DFT results

r2SCAN+rVV10 predicts that NiCrTe4 (C2/m) has a Drude plasma frequency of 3.06 eV, a r.m.s. Fermi speed of 4.90 ×10⁵ m/s, a ρ·λ of 28.4 ×10⁻¹⁶ Ω m², a minimum plasma frequency of 2.35 eV, a maximum plasma energy ħω_p of 3.75 eV and a product of resistivity and electron mean free path along the most favourable axis of 19.4 ×10⁻¹⁶ Ω m².